{"compound": "SnSi₃", "space_group": "Cmcm", "system": "-2.25% biaxial strain in the (100) plane", "method": "GFN1-xTB (tight binding)", "E_strain [meV per atom]": 7.865, "direction-averaged in-plane stress σip (positive for tension) [GPa]": -2.112}
{"compound": "In₃GaAlSb₅", "space_group": "R3m", "system": "+1.5% shear strain between [0001] and [1-100]", "method": "r2SCAN meta-GGA", "E_strain [meV per atom]": 0.521, "tangential stress [GPa]": 0.339}
{"compound": "W₃MoS₄Te₄", "space_group": "P3m1", "system": "-3% biaxial strain in the (0001) plane", "method": "r²SCAN+D3(BJ)", "E_strain [meV per atom]": 28.52, "direction-averaged in-plane stress σip (positive for tension) [GPa]": -7.484}
{"compound": "Na₂GeBr₂Cl₂", "space_group": "Cmmm", "system": "+2% uniaxial strain along [010]", "method": "r2SCAN meta-GGA", "E_strain [meV per atom]": 1.084, "uniaxial stress (tension positive) [GPa]": 0.629}
{"compound": "RbAsCl₃F", "space_group": "P1", "system": "-4.5% biaxial strain in the (001) plane", "method": "SevenNet-l3i5 (machine-learned potential)", "remark": "doubtful: it relaxed to a cell whose proportions differ from the given one's by over 8%", "E_strain [meV per atom]": 5.943, "direction-averaged in-plane stress σip (positive for tension) [GPa]": -0.771}
{"compound": "K4Cu4SeS3", "space_group": "Imm2", "system": "+2.4% biaxial strain in the (010) plane, other dimensions held", "method": "DFT (PBEsol)", "E_strain [meV per atom]": 11.91, "direction-averaged in-plane stress σip (positive for tension) [GPa]": 3.439}
{"compound": "wurtzite SiGe", "space_group": "P63mc", "system": "+1.2% biaxial strain in the (0001) plane", "method": "PET-OMat-S (machine-learned potential)", "E_strain [meV per atom]": 3.503, "direction-averaged in-plane stress σip (positive for tension) [GPa]": 2.085}
{"compound": "MgCu₂SiSeTe₃", "space_group": "Cm", "system": "+0.75% biaxial strain in the (001) plane", "method": "DFT (PBEsol)", "E_strain [meV per atom]": 0.564, "direction-averaged in-plane stress σip (positive for tension) [GPa]": 0.467}
{"compound": "HgPbSe2", "space_group": "P-4m2", "system": "+3% biaxial strain in the (110) plane", "method": "mBEEF", "E_strain [meV per atom]": 4.460, "direction-averaged in-plane stress σip (positive for tension) [GPa]": 0.694}
{"compound": "LaBrClI", "space_group": "Pm", "system": "+3.38% shear strain between [100] and [010]", "method": "SevenNet-l3i5 (machine-learned potential)", "E_strain [meV per atom]": 2.039, "tangential stress [GPa]": 0.580}
{"compound": "Sn₇Se₂Te₅", "space_group": "C2/m", "system": "+3% shear strain between [100] and [010]", "method": "DFT (PBEsol)", "E_strain [meV per atom]": 4.666, "tangential stress [GPa]": 1.682}
{"compound": "Mg₃BN₃", "space_group": "P6₃/mmc", "system": "+1.5% uniaxial strain along [1-100]", "method": "r2SCAN meta-GGA", "E_strain [meV per atom]": 1.016, "uniaxial stress (tension positive) [GPa]": 1.782}
{"compound": "YScAl2N4", "space_group": "R3m", "system": "-2.4% biaxial strain in the (10-10) plane", "method": "DFT (PBEsol)", "E_strain [meV per atom]": 18.11, "direction-averaged in-plane stress σip (positive for tension) [GPa]": -11.73}
{"compound": "YInGa₂N₄", "space_group": "I4̄", "system": "-1.2% biaxial strain in the (001) plane", "method": "PET-OMat-S (machine-learned potential)", "E_strain [meV per atom]": 1.927, "direction-averaged in-plane stress σip (positive for tension) [GPa]": -1.843}
{"compound": "HfTe", "space_group": "I4₁md", "system": "+6.75% shear strain between [110] and [001]", "method": "TM", "E_strain [meV per atom]": 17.60, "tangential stress [GPa]": 3.786}
{"compound": "CsKSb₂SSe₃", "space_group": "P1", "system": "-0.75% biaxial strain in the (001) plane", "method": "DFT (PBEsol)", "E_strain [meV per atom]": 0.236, "direction-averaged in-plane stress σip (positive for tension) [GPa]": -0.142}
{"compound": "HgZn₂CdSSe₃", "space_group": "Cm", "system": "+0.75% biaxial strain in the (001) plane", "method": "PET-OMat-S (machine-learned potential)", "E_strain [meV per atom]": 0.654, "direction-averaged in-plane stress σip (positive for tension) [GPa]": 0.531}
{"compound": "LaCuO₂", "space_group": "P6₃/mmc", "system": "+1% biaxial strain in the (0001) plane, other dimensions held", "method": "AM05", "E_strain [meV per atom]": 2.647, "direction-averaged in-plane stress σip (positive for tension) [GPa]": 2.273}
{"compound": "MgTe", "space_group": "F4̄3m", "system": "+2% uniaxial strain along [110]", "method": "PET-OMAD-S (machine-learned potential)", "E_strain [meV per atom]": 1.121, "uniaxial stress (tension positive) [GPa]": 0.554}
{"compound": "Li2CdSnS4", "space_group": "I-42m", "system": "+3% biaxial strain in the (001) plane", "method": "PBEsol+D3(BJ)", "E_strain [meV per atom]": 5.523, "direction-averaged in-plane stress σip (positive for tension) [GPa]": 1.337}
{"compound": "Ga₂S₂Te", "space_group": "I4₁md", "system": "+1.5% uniaxial strain along [100]", "method": "PET-OMAD-S (machine-learned potential)", "E_strain [meV per atom]": 1.121, "uniaxial stress (tension positive) [GPa]": 0.943}
{"compound": "AsSeCl", "space_group": "P3m1", "system": "+3% biaxial strain in the (0001) plane, other dimensions held", "method": "DFT-LDA", "E_strain [meV per atom]": 14.16, "direction-averaged in-plane stress σip (positive for tension) [GPa]": 3.234}
{"compound": "InN", "space_group": "F-43m", "system": "+2.4% uniaxial strain along [111]", "method": "r²SCAN+D4", "E_strain [meV per atom]": 5.837, "uniaxial stress (tension positive) [GPa]": 5.426}
{"compound": "wurtzite ZnS", "system": "+6.75% shear strain between [1-100] and [0001]", "method": "r2SCAN meta-GGA", "E_strain [meV per atom]": 8.213, "tangential stress [GPa]": 1.983}